DFT results

missing O atom with 2 F atoms added, near the boundary of amorphous Al2O3 on amorphous SiO2, depth in a-SiO2 = 1.7 Å, relative to interface 1 | HSE06 (remark: one site in one model; includes a wider rearrangement of the stack; involves a charge at which the stack's own anions bond to each other; its depth differs with its charge; this method missed its lab check) | transition level above valence band of amorphous Al2O3 (+2/+1) 0.46 eV